Crystal  Symmetry  Method  Distance to the next valence band [eV]
Ta3O7F  Cmmm  DFT-r2SCAN  0.01
C₁₂H₈ClNO₂S₂  P-1  r²SCAN+rVV10  0.19
ordered VRuSb₀.₅As₀.₅  Pm  DFT-r2SCAN  0.00
LGS (La₃Ga₅SiO₁₄)  P3  DFT-r2SCAN  0.00
C₅H₇NO  P2₁/c  r²SCAN+rVV10  0.00
La2(CN2)3  C2/m  DFT-r2SCAN  0.33
gallium(III) fluoride (GaF₃)  Im-3  DFT-r2SCAN  0.00
olivine-type sodium tetrachlorozincate  -  DFT-r2SCAN  0.00
C6H12BNO6  C2221  r²SCAN+rVV10  0.02
Ba7H12Cl2  P-6  DFT-r2SCAN  0.00
C9H12N4S  P-1  r²SCAN+rVV10  0.00
ordered Cs₀.₅Na₀.₅AgSe  P-3m1  r²SCAN+rVV10  0.00
SrCa2O3  P-3m1  DFT-r2SCAN  0.00
ordered Cs₀.₅Na₂.₅Sb  Immm  r²SCAN+rVV10  0.00
bismuth orthoborate (BiBO₃)  P2/c  DFT-r2SCAN  0.48
ScIrF₆  R-3  DFT-r2SCAN  0.00